First-principles data

Within Boltzmann equation in the hybrid HSE06, Sr₂LaAgHf₂Zr₂O₁₂ (space group No. 1) (temperature: 300) is found to have a HSE06-BTE ⟨κl⟩ at 300 K of 2.08 W m⁻¹ K⁻¹, a HSE06-BTE phonon thermal conductivity at 300 K, minimised over all directions of 1.96 W m⁻¹ K⁻¹, a κph anisotropy ratio (max/min, 300 K, HSE06-BTE) of 1.16, an average frequency-normalised phonon broadening at 300 K at the HSE06 level of 3.4 % and a HSE06 BTE fraction of phonon thermal conductivity arising from intermode tunneling at 300 K of 26.73 %.
Within Boltzmann equation in the hybrid HSE06+D3, VF₂ (space group No. 164) (temperature: 300) (remark: without scattering by spins) is found to have a HSE06-BTE ⟨κl⟩ at 300 K of 25.96 W m⁻¹ K⁻¹, a HSE06-BTE phonon thermal conductivity at 300 K, minimised over all directions of 3.78 W m⁻¹ K⁻¹ and a κph anisotropy ratio (max/min, 300 K, HSE06-BTE) of 9.80.
BaMgNi₂O₆ (space group No. 148) (temperature: 300) was studied in Boltzmann equation in the hybrid HSE06, where its HSE06-BTE ⟨κl⟩ at 300 K equals 19.22 W m⁻¹ K⁻¹, its HSE06 lattice thermal conductivity along the least conductive direction at 300 K equals 7.63 W m⁻¹ K⁻¹, its lattice thermal conductivity anisotropy κ_max/κ_min at 300 K (HSE06) equals 3.3, its average frequency-normalised phonon broadening at 300 K at the HSE06 level equals 0.6 % and its HSE06 BTE fraction of phonon thermal conductivity arising from intermode tunneling at 300 K equals 1.01 %.
MgGa2GeN4 (space group I-42m) (temperature: 300) was studied in Boltzmann equation in the hybrid HSE06, where its HSE06-BTE ⟨κl⟩ at 300 K equals 92.92 W m⁻¹ K⁻¹, its HSE06-BTE phonon thermal conductivity at 300 K, minimised over all directions equals 92.41 W m⁻¹ K⁻¹, its κph anisotropy ratio (max/min, 300 K, HSE06-BTE) equals 1.02, its HSE06 mean relative line width of the phonon modes at 300 K from the Peierls-Boltzmann equation equals 0.41 % and its HSE06 BTE fraction of phonon thermal conductivity arising from intermode tunneling at 300 K equals 0.15 %.
Within Boltzmann equation in the hybrid HSE06, GdYH₂O₂ (space group No. 115) (temperature: 300) (remark: without scattering by spins) is found to have a HSE06-BTE ⟨κl⟩ at 300 K of 21.97 W m⁻¹ K⁻¹, a HSE06-BTE phonon thermal conductivity at 300 K, minimised over all directions of 20.03 W m⁻¹ K⁻¹ and a κph anisotropy ratio (max/min, 300 K, HSE06-BTE) of 1.15.
HfSnO₄ (space group No. 65) (temperature: 300) was studied in Boltzmann equation in the hybrid HSE06, where its HSE06-BTE ⟨κl⟩ at 300 K equals 33.66 W m⁻¹ K⁻¹, its HSE06 lattice thermal conductivity along the least conductive direction at 300 K equals 25.3 W m⁻¹ K⁻¹, its κph anisotropy ratio (max/min, 300 K, HSE06-BTE) equals 1.88, its HSE06 mean relative line width of the phonon modes at 300 K from the Peierls-Boltzmann equation equals 1.02 % and its HSE06 BTE fraction of phonon thermal conductivity arising from intermode tunneling at 300 K equals 1.04 %.
Cs₂CuTaSe₄ (space group No. 70) (temperature: 300) was studied in Boltzmann equation in the hybrid HSE06, where its HSE06-BTE ⟨κl⟩ at 300 K equals 0.36 W m⁻¹ K⁻¹, its HSE06-BTE phonon thermal conductivity at 300 K, minimised over all directions equals 0.17 W m⁻¹ K⁻¹, its κph anisotropy ratio (max/min, 300 K, HSE06-BTE) equals 4.19, its average frequency-normalised phonon broadening at 300 K at the HSE06 level equals 6.9 % and its fraction of the lattice thermal conductivity due to wave-like tunneling at 300 K with the HSE06 hybrid functional equals 29 %.
Within Boltzmann equation in the hybrid HSE06, ZnAlON (space group No. 160) (temperature: 300, grain: 20) is found to have a HSE06-BTE ⟨κl⟩ at 300 K of 51.50 W m⁻¹ K⁻¹, a HSE06-BTE phonon thermal conductivity at 300 K, minimised over all directions of 42.88 W m⁻¹ K⁻¹, a κph anisotropy ratio (max/min, 300 K, HSE06-BTE) of 1.30, a HSE06 mean relative line width of the phonon modes at 300 K from the Peierls-Boltzmann equation of 0.56 %, a HSE06 BTE fraction of phonon thermal conductivity arising from intermode tunneling at 300 K of 0.42 % and an isotropically averaged κph for 20 nm grains at 300 K at the HSE06 level of 13.3 W m⁻¹ K⁻¹.